| crystal | system | functional | remark | ΔE_B(O 1s, initial state) with respect to the pristine-film O average [eV] | initial-state chemical shift of the O 1s XPS binding energy from the same atom's defect-free value [eV] |
|---|---|---|---|---|---|
| amorphous mixed oxide of indium, gallium and zinc in the atomic proportions 2:2:1 | O atom (bonded to 2 In and 1 Ga; 3.88 Å from the defect) at interstitial H (charge -1; as a hydroxyl; nearest metals Zn at 2.4 Å, Ga at 2.5 Å, In at 2.5 Å, In at 3.0 Å and Ga at 3.2 Å) | r²SCAN | not checked against measurements; a learned potential made the glass; it may ionize in a larger cell; metals trap two of the electrons, and in HSE06 such forms are almost never as stable as charge +1; without the cell's charged background, about 0.2 eV higher per unit of positive charge; with the core hole its sign may differ | -0.28 | 0.05 |
| amorphous InGaZnO4 of low density (4.75 g/cm³) | O atom (bonded to 1 In, 1 Ga and 1 Zn; 3.52 Å from the defect) at an O vacancy holding two H (charge 0; as two H on metals; the missing O was bonded to 2 In, 1 Ga and 1 Zn; nearest metals Zn at 2.0 Å, Ga at 2.4 Å, In at 2.5 Å, In at 2.5 Å and Ga at 3.3 Å) | r²SCAN | not checked against measurements; a learned potential made the glass; with the core hole its sign may differ | -0.35 | -0.08 |